According to r²SCAN, Mg4V2O9 (space group P-3c1) has a D_calc of 3.83 g/cm³, an energy relative to competing phases of 70 meV atom⁻¹ and a cohesive energy of 5.57 eV/atom. At the r²SCAN+DMFT at 600 K with U = 3 eV level, MnIrO4 (space group Cmmm) (u: 3.0, double counting: following, bands: r2scan, kelvin: 600) shows a resistivity change with the assumed scattering rate scaled by 0.1 of 69 %. At the r²SCAN level, SiB6 (space group R-3m) shows a maximum atomic magnetic moment μ_max of 0.09 Bohr magnetons, a μ_0M_s of 0.10 T and a modulus of the electron spin polarization P(EF) of 19 %. According to a learned potential, harmonic, on a structure that the potential relaxed and DFT didn't, Cr4Be3Ge (space group Im-3m) has a frequency of the softest zone-centre optic mode with a machine-learning interatomic potential (negative when imaginary) of -99 1/cm, a highest zone-centre mode wavenumber from an ML force field neglecting LO/TO splitting of 460 1/cm, a lowest phonon frequency at cell-doubling wavevectors from a machine-learning potential (negative if imaginary) of -89 1/cm, a MLIP minimum phonon frequency ω_min (negative if imaginary, otherwise 0) of -99 1/cm and a maximum phonon frequency (machine-learning potential) of 460 1/cm.